Computed values

Calculations on a neutral Ga vacancy (next to 3 Pd, 2 Rh and 6 Ti) in Ti2RhPdGa2 (P-6m2) (36-atom cell, from the pure elements) with r2SCAN meta-GGA yield a formation energy of 2.15 eV.